DFT results

1. HfZrIr4Zn2 in P4/mmm, neutral Zr vacancy, 32-atom cell, from the pure elements: HSE (remark: doubtful: it includes the strain energy of another functional's geometry) formation energy 6.0 eV
2. cubic Zn2Ta3N in P4132, (001) slab, 6.9 Å film: r²SCAN mean distance to the nearest neighbour 2.224 Å, distance between the film's outermost nuclei 6.042 Å, shortest distance between two atoms 1.954 Å
3. Lu2HfIn5 in Cmmm: optB88-vdW (remark: doubtful: it includes the strain energy of another functional's geometry) formation energy -0.3 eV per atom
4. tetragonal PdTi5 in P4/mmm: PET-OMat-S (machine-learned potential) elastic constant C44 69.94 GPa, Poisson's ratio (Hill average) 0.328, longitudinal speed of sound in a polycrystal 5.509 km/s, transverse speed of sound in a polycrystal 2.788 km/s, elastic Debye temperature 363.7 K
5. rhombohedral Zn4Sc2MgCa in R-3m, (10-10) slab, 5.4 Å film: r²SCAN density of states within about 0.2 eV of the Fermi level 0.579 states/eV per atom
6. monoclinic Cd2CaSrP3 in Cm: r²SCAN calculated band gap 0.8 eV
7. trigonal Cu3Ni4Co in P3m1, (11-20) slab, 6.2 Å film: r²SCAN (remark: doubtful: it includes the strain energy of another functional's geometry) surface energy 2.2 J/m²
8. rhombohedral SnIn2MnO6 in R-3, F_{i}^0 defect, 30-atom cell: PBEsol+DMFT (remark: not the ground state) largest lasting moment of a d shell in the paramagnet 4.876 μB, largest instantaneous moment of a d shell 4.888 μB
9. monoclinic Zn6Hg2SeSTe6 in Cm: N12 volume 28 Å³ per atom
10. monoclinic Zr2Hf3C2N3 in Cm, Cl_{C} defect (next to 3 Hf and 3 Zr), 1 in 6: BEEF-vdW density of states within about 0.4 eV of the Fermi level 0.275 states/eV per atom
11. OsTlOCl4 in C2/m, sheet, 2 layers: r²SCAN+rVV10 mean distance to the nearest neighbour 2.311 Å, height between the outermost atoms 8.942 Å, mean spacing of the layers 5.635 Å
12. orthorhombic GaZn2Ti3 in Cmmm, (100) slab, 7.9 Å film: r²SCAN work function 4.1 eV
13. tetragonal Ag6SiSO8 in I41/amd: HISS (remark: doubtful) calculated widest gap near the Fermi level 1.728 eV
14. monoclinic AlBrI2 in Cm, V_{Al}^0 defect, 36-atom cell, from the pure elements: rVV10 formation energy 3.9 eV
15. tetragonal IrFeCaP2 in I-4m2: r²SCAN density of states within about 0.4 eV of the Fermi level 0.354 states/eV per atom
16. trigonal Rh2SrO6 in P-31m, V_{O}^0 defect, 27-atom cell: r²SCAN+D3(BJ)-ATM density of states within about 0.4 eV of the Fermi level 0.425 states/eV per atom, spin polarisation near the Fermi level -50.57 %, net spin moment of the cell 9.98 μB, largest spin moment on one atom 0.876 μB
17. Hf4AuGeN2 in P-6m2, As substituting for Au, 1 in 4: HSE (remark: doubtful: it includes the strain energy of another functional's geometry) substitution energy -0.3 eV
18. orthorhombic NiFr2HF3 in Fmm2: r²SCAN (remark: doubtful) hole mass (harmonic mean over directions) 8.468 m_e
19. monoclinic HgCsFCl2 in P21/m, (010) slab, 11.2 Å film: GGA-PBEsol electron affinity 3.6 eV
20. orthorhombic Hf2CuYN4 in Cmcm: GGA-PBEsol bulk modulus 216 GPa
21. Ni2Se3S, neutral Ni-on-Se antisite (site 3 of 3) in a sheet, 36-atom cell, from the pure elements: PET-OMat-S (machine-learned potential) formation energy 1.4 eV
22. hexagonal cesium nickel tribromide (CsNiBr3) in P63/mmc, (11-20) slab, 14.8 Å film: HISS largest spin moment on one atom 1.694 μB
23. tetragonal PtRhW in I4mm, (110) slab, 9.7 Å film: vdW-DF2 (remark: doubtful: it includes the strain energy of another functional's geometry) surface energy 1.9 J/m²
24. rhombohedral Al2Sc3N5 in R-3m, C_{N} defect (site 3 of 3), 1 in 20: SevenNet-l3i5+D3(BJ) (machine-learned potential) substitution energy 3.5 eV
25. rhombohedral Pb2KRbI6 in R3, H_{i}^0 defect, 30-atom cell, from the pure elements: r²SCAN formation energy 2.5 eV
26. tetragonal vanadium dioxide (VO2) in I4/m, (101) slab, 8.1 Å film: r²SCAN magnetic moment 0.3 μB per atom
27. As2S5 in C2/c: r²SCAN+D3(BJ) lattice constant a 14.23 Å, lattice constant b 8.629 Å, lattice constant c 6.197 Å
28. tetragonal Ag5MgSr in I-4m2, (100) slab, 7.2 Å film: r²SCAN (remark: doubtful) density of states within about 0.2 eV of the Fermi level 0.353 states/eV per atom
29. trigonal AlCoHf in P31m, Zn_{Co} defect (9-fold site), 1 in 9: r²SCAN+rVV10 substitution energy 0.1 eV
30. Nb3Sb2Te5 in I-43m, S substituting for Te (4-fold site), 1 in 20: DD-RSH-CAM calculated widest gap near the Fermi level 1.106 eV, calculated gap between filled and empty levels 1.106 eV
31. Mg15Si in P-6m2, neutral Mg vacancy (site 4 of 5), 48-atom cell: GGA-PBEsol density of states within about 0.4 eV of the Fermi level 0.404 states/eV per atom
32. hexagonal BiCuSr in P-6m2, (11-20) slab, 9.1 Å film: HSE electron affinity 3.1 eV